DD-PBE0 on HSE06 geometries predicts that the Ni_Sn defect in rutile SnO2 (charge -2, spin 1, about D2h symmetry, nucleus: Sn with 6 O at 1.99 to 2.09 Å, 3.67 Å from the atom with the most spin, mean of 4 alike) (remark: the isotropic part lacks core polarization) has an isotropic ¹¹⁹Sn hyperfine coupling constant A_iso of -22.8 MHz and an anisotropic ¹¹⁹Sn hyperfine coupling constant b (A∥ = a + 2b) of -1.40 MHz.